β-Si₃N₄ (0001) with surface densities of 6.0 nm⁻² for NH₂ and 6.0 nm⁻² for NH, surface N atom (bonded to 2 H and Si, and to Ga of the adsorbate; donating an H bond to N; level with the adsorbate-free surface's top heavy atom) beside intact adsorbed GaMe3, coverage 0.67 per nm² | PBEsol ΔSCF on r2SCAN+rVV10 geometries (remark: its lab check passed, but had no case like this) | core-level N 1s binding energy (from the vacuum level of the adsorbate-free surface, calibrated to one measured line): 402.51 eV | core-level N 1s binding-energy shift (relative to the substrate's own line): 1.96 eV
(0001)-oriented crystalline SiO₂ (α-quartz) with 9.7 geminal surface hydroxyls per nm², N atom (in a molecule with no bond to the surface; bonded to 2 H and 2 C; donating 2 H bonds to O) of intact adsorbed HNMe2, coverage 0.70 per nm² | r2SCAN ΔSCF on r2SCAN+rVV10 geometries (remark: its lab check passed, but had no case like this) | core-level N 1s binding energy (from the vacuum level of the adsorbate-free surface, calibrated to one measured line): 406.72 eV